First-principles data

- GaSiTi$_{2}$ (P6$_{3}$/mmc, #194): r²SCAN enthalpy of formation -0.33 eV per atom
- Sb$_{2}$SrZr (R$\bar{3}$m, #166): PET-OMAD-S (machine-learned potential) enthalpy of formation -0.84 eV per atom
- As$_{2}$Ga$_{6}$PSb$_{3}$ (P1, #1): LDA (remark: doubtful: it includes the strain energy of another functional's geometry) enthalpy of formation -0.21 eV per atom
- KUO3 (Pm-3m): GGA-PBEsol enthalpy of formation -2.88 eV per atom [experiment: formation enthalpy -1522.9 kJ/mol (powder, 298.15 K, solution calorimetry)]